ordered Mg0.5Zn0.25Cd0.25Te (space group Pm), +2.4% (001) biaxial strain, out-of-plane dimension fixed
functional: AM05
ΔE vs. the undeformed cell: 9.577 meV per atom
average in-plane stress (σ_xx + σ_yy)/2 (tensile > 0): 1.815 GPa

ordered Mg0.4Zn0.6O (space group I4/mmm), +1% (001) biaxial strain
functional: rigid-ion Morse (force field)
ΔE vs. the undeformed cell: 1.820 meV per atom
average in-plane stress (σ_xx + σ_yy)/2 (tensile > 0): 3.099 GPa

Nb2Co (space group I4/mcm), +3% (110) biaxial strain
functional: PET-OMAD-S (machine-learned potential)
ΔE vs. the undeformed cell: 12.32 meV per atom
average in-plane stress (σ_xx + σ_yy)/2 (tensile > 0): 4.487 GPa

HfSnO4 (space group I-4m2), +1.6% (110) biaxial strain, out-of-plane dimension fixed
functional: PET-OMAD-S (machine-learned potential)
ΔE vs. the undeformed cell: 7.666 meV per atom
average in-plane stress (σ_xx + σ_yy)/2 (tensile > 0): 5.383 GPa